HISS run on an O vacancy with added 2 H near the interface of amorphous Al2O3 on bixbyite In2O3(001), 2.4 Å into the bixbyite In2O3 from interface 1 (remark: one site in one model; one charge is only metastable; the same calculation in HSE06 missed its lab check) finished: transition level above valence band of bixbyite In2O3 (+2/0) = 4.01 eV